Simulation summary

[B1WC] Ge2SeTe in Pmn21, biaxially strained by -1.2% in the (010) plane: calculated VBM–CBM gap = 0.76 eV